First-principles data

Calculations on a germanium atom occupying a tellurium lattice site in zinc-blende ZnTe (net charge -2 e) with HSE yield a direction-independent on-site spring constant k of germanium of 11.1 eV/Å².